{"compound": "orthorhombic NaLuCl4 (sodium lutetium chloride)", "space_group": "Pbcn, No. 60", "method": "r²SCAN+rVV10", "stiffness matrix element C11 [GPa]": 28.1, "stiffness matrix element C12 [GPa]": 14.5, "stiffness matrix element C13 [GPa]": 16.8, "stiffness matrix element C22 [GPa]": 37.5, "stiffness matrix element C23 [GPa]": 17.7, "stiffness matrix element C33 [GPa]": 46.4}
{"compound": "Pu2C3-type Yb2C3", "method": "DFT-r2SCAN", "stiffness matrix element C11 [GPa]": 205, "stiffness matrix element C12 [GPa]": 42.0, "stiffness matrix element C44 [GPa]": 53.8}
{"compound": "orthorhombic Ta2CuO6", "space_group": "Pmmm, No. 47", "method": "DFT-r2SCAN", "stiffness matrix element C44 [GPa]": 58.8, "stiffness matrix element C55 [GPa]": 67.8, "stiffness matrix element C66 [GPa]": 84.6}
{"compound": "K2ZnGe2O6", "space_group": "C2221", "method": "DFT-r2SCAN", "stiffness matrix element C44 [GPa]": 18.3, "stiffness matrix element C55 [GPa]": 33.9, "stiffness matrix element C66 [GPa]": 17.4}